DFT results

Formula; Symmetry; System; Method; Result
monoclinic Ge₂SeS₃; Cm, #8; -; r2SCAN+rVV10 and r2SCAN; "strongest infrared line 324 cm-1; strongest infrared line's intensity 962 km/mol; total infrared intensity 1410 km/mol; highest polar longitudinal frequency 441 cm-1"
tetragonal Sr₃Y₂O₆; I4/mmm, #139; holes in the valence band; HSE06 + SOC; "Seebeck coefficient at 300 K (doping 1e+18 per cm³) 565 μV/K; Seebeck coefficient at 300 K (doping 1e+19 per cm³) 367 μV/K; Seebeck coefficient at 300 K (doping 1e+20 per cm³) 171 μV/K; Seebeck coefficient at 300 K (doping 1e+21 per cm³) 56 μV/K"
Rb-struvite (RbMgPO₄·6H₂O); -; -; r2SCAN; "refractive indices for light polarised (along a) 1.504; refractive indices for light polarised (along b) 1.507; refractive indices for light polarised (along c) 1.506"
monoclinic GeSi₂As₃; C2/m, #12; -; r2SCAN+rVV10; volume 23.2 Å³/atom